SrNb2O6 in Amm2
functional: r²SCAN
crystallographic density D_x: 4.94 g cm⁻³
E_coh: 6.60 eV per atom
expt.: SrNb2O6 (monoclinic, P21/c): density = 5.11 g/cm³ (298 K)

trigonal As2Cu2Mn2Te2Y in P-3m1
functional: r²SCAN
crystallographic density D_x: 5.84 g cm⁻³
signed distance to the hull of all other phases (positive above): 75 meV per atom
E_coh: 3.80 eV per atom
N(E_F): 0.20 per eV per atom

NiAs-type cobalt monoantimonide in P6_3/mmc
functional: r²SCAN
crystallographic density D_x: 8.96 g cm⁻³
N(E_F): 0.489 per eV per atom
expt.: density = 8.8 g/cm³ (hexagonal, 298 K)

triclinic CCl6Cs7N in P1
functional: r²SCAN
crystallographic density D_x: 3.85 g cm⁻³
signed distance to the hull of all other phases (positive above): 22 meV per atom
E_coh: 3.54 eV per atom

alpha-tin selenide
functional: vdW-DF3-opt2
crystallographic density D_x: 6.13 g cm⁻³
signed distance to the hull of all other phases (positive above): -92 meV per atom
N(E_F): 0.01 per eV per atom
expt.: density = 6.18 g/cm³ (orthorhombic)

cubic ScW7 in Im-3m
functional: r²SCAN
crystallographic density D_x: 17.10 g cm⁻³
E_coh: 7.34 eV per atom
N(E_F): 0.618 per eV per atom

rhombohedral Mn3RuSi in R3m
functional: r²SCAN
crystallographic density D_x: 7.33 g cm⁻³
signed distance to the hull of all other phases (positive above): 78 meV per atom
E_coh: 4.42 eV per atom
N(E_F): 0.61 per eV per atom

monoclinic B5C2 in C2
functional: r²SCAN
crystallographic density D_x: 2.70 g cm⁻³
signed distance to the hull of all other phases (positive above): 59 meV per atom
E_coh: 6.65 eV per atom